Relaxed structures from a DFT study of IrF3 adsorbed on Ir(100)

They can include metastable forms and reference structures, such as a clean host or a free molecule. Learned potentials proposed many of the starting structures, and made any amorphous part.

A slab (F3Ir81), relaxed in rev-vdW-DF2 with the first 48 atoms held:
84
Lattice="10.9144 0 0 0 10.9144 0 0 0 25" pbc="T T F"
Ir 0 0 6
Ir 2.729 0 6
Ir 5.457 0 6
Ir 8.186 0 6
Ir 0 2.729 6
Ir 2.729 2.729 6
Ir 5.457 2.729 6
Ir 8.186 2.729 6
Ir 0 5.457 6
Ir 2.729 5.457 6
Ir 5.457 5.457 6
Ir 8.186 5.457 6
Ir 0 8.186 6
Ir 2.729 8.186 6
Ir 5.457 8.186 6
Ir 8.186 8.186 6
Ir 1.364 1.364 7.929
Ir 4.093 1.364 7.929
Ir 6.822 1.364 7.929
Ir 9.55 1.364 7.929
Ir 1.364 4.093 7.929
Ir 4.093 4.093 7.929
Ir 6.822 4.093 7.929
Ir 9.55 4.093 7.929
Ir 1.364 6.822 7.929
Ir 4.093 6.822 7.929
Ir 6.822 6.822 7.929
Ir 9.55 6.822 7.929
Ir 1.364 9.55 7.929
Ir 4.093 9.55 7.929
Ir 6.822 9.55 7.929
Ir 9.55 9.55 7.929
Ir 0 0 9.859
Ir 2.729 0 9.859
Ir 5.457 0 9.859
Ir 8.186 0 9.859
Ir 0 2.729 9.859
Ir 2.729 2.729 9.859
Ir 5.457 2.729 9.859
Ir 8.186 2.729 9.859
Ir 0 5.457 9.859
Ir 2.729 5.457 9.859
Ir 5.457 5.457 9.859
Ir 8.186 5.457 9.859
Ir 0 8.186 9.859
Ir 2.729 8.186 9.859
Ir 5.457 8.186 9.859
Ir 8.186 8.186 9.859
Ir 1.364 1.365 11.82
Ir 4.085 1.358 11.824
Ir 6.808 1.351 11.829
Ir 9.545 1.369 11.808
Ir 1.359 4.098 11.809
Ir 4.093 4.093 11.806
Ir 6.826 4.088 11.809
Ir 9.55 4.093 11.809
Ir 1.378 6.835 11.829
Ir 4.1 6.827 11.824
Ir 6.822 6.821 11.82
Ir 9.556 6.816 11.808
Ir 6.816 9.543 11.824
Ir 1.369 9.556 11.823
Ir 4.093 9.55 11.825
Ir 9.55 9.55 11.806
Ir 8.187 0.001 13.634
Ir 10.884 0.006 13.624
Ir 5.458 2.73 13.635
Ir 8.188 2.731 13.638
Ir 10.911 2.732 13.637
Ir 2.723 2.759 13.624
Ir 5.463 5.428 13.624
Ir 2.728 5.457 13.635
Ir 8.189 5.454 13.637
Ir 10.912 5.455 13.638
Ir -0.001 8.185 13.634
Ir 8.216 8.18 13.624
Ir 2.712 0.019 13.692
Ir 5.469 0.012 13.719
Ir 2.717 8.175 13.72
Ir 5.475 8.168 13.692
Ir 4.092 9.55 15.559
F 2.672 0.043 15.828
F 5.512 8.143 15.828
F 4.094 9.553 17.438

A slab (F3Ir81), relaxed in rev-vdW-DF2 with the first 48 atoms held:
84
Lattice="10.9144 0 0 0 10.9144 0 0 0 25" pbc="T T F"
Ir 0 0 6
Ir 2.729 0 6
Ir 5.457 0 6
Ir 8.186 0 6
Ir 0 2.729 6
Ir 2.729 2.729 6
Ir 5.457 2.729 6
Ir 8.186 2.729 6
Ir 0 5.457 6
Ir 2.729 5.457 6
Ir 5.457 5.457 6
Ir 8.186 5.457 6
Ir 0 8.186 6
Ir 2.729 8.186 6
Ir 5.457 8.186 6
Ir 8.186 8.186 6
Ir 1.364 1.364 7.929
Ir 4.093 1.364 7.929
Ir 6.822 1.364 7.929
Ir 9.55 1.364 7.929
Ir 1.364 4.093 7.929
Ir 4.093 4.093 7.929
Ir 6.822 4.093 7.929
Ir 9.55 4.093 7.929
Ir 1.364 6.822 7.929
Ir 4.093 6.822 7.929
Ir 6.822 6.822 7.929
Ir 9.55 6.822 7.929
Ir 1.364 9.55 7.929
Ir 4.093 9.55 7.929
Ir 6.822 9.55 7.929
Ir 9.55 9.55 7.929
Ir 0 0 9.859
Ir 2.729 0 9.859
Ir 5.457 0 9.859
Ir 8.186 0 9.859
Ir 0 2.729 9.859
Ir 2.729 2.729 9.859
Ir 5.457 2.729 9.859
Ir 8.186 2.729 9.859
Ir 0 5.457 9.859
Ir 2.729 5.457 9.859
Ir 5.457 5.457 9.859
Ir 8.186 5.457 9.859
Ir 0 8.186 9.859
Ir 2.729 8.186 9.859
Ir 5.457 8.186 9.859
Ir 8.186 8.186 9.859
Ir 4.073 1.328 11.837
Ir 1.367 1.355 11.819
Ir 6.811 1.367 11.807
Ir 9.541 1.376 11.795
Ir 1.361 4.102 11.819
Ir 4.102 4.081 11.795
Ir 6.832 4.09 11.807
Ir 9.57 4.129 11.836
Ir 4.102 6.816 11.802
Ir 6.832 6.818 11.803
Ir 9.567 6.837 11.837
Ir 4.076 9.535 11.838
Ir 6.811 9.553 11.803
Ir 9.541 9.556 11.802
Ir 1.366 6.827 11.854
Ir 1.363 9.545 11.854
Ir 5.473 0 13.643
Ir 8.167 0.014 13.632
Ir 10.857 0.048 13.622
Ir 2.731 2.735 13.637
Ir 5.458 2.727 13.632
Ir 8.184 2.73 13.632
Ir 10.912 2.722 13.637
Ir 2.786 5.409 13.622
Ir 5.476 5.443 13.632
Ir 8.17 5.457 13.643
Ir 5.472 8.176 13.624
Ir 8.171 8.195 13.623
Ir 2.745 0.03 13.703
Ir 10.898 5.426 13.702
Ir 2.857 8.116 13.724
Ir 10.787 8.254 13.723
Ir 1.363 8.185 15.622
F 0.846 6.236 15.698
F 1.879 10.133 15.699
F 1.354 8.188 17.529
